Computed values

quartz (SiO<sub>2</sub>) (P3<sub>1</sub>21) | rSCAN (remark: doubtful: it includes the strain energy of another functional's geometry) | energy relative to the P6222 structure: -14.52 meV/atom
tetragonal TaGe<sub>2</sub> (tantalum germanide) (I4/mmm) | RPA@r2SCAN | energy relative to the P6222 structure: 53.09 meV/atom
ZrGe2 (P4/nmm) | DFT (LDA) (remark: doubtful: it includes the strain energy of another functional's geometry) | energy relative to the P6222 structure: 173.8 meV/atom
tetragonal WGe<sub>2</sub> (tungsten germanide) (I4/mmm) | RPA@r2SCAN | energy relative to the P6222 structure: -90.20 meV/atom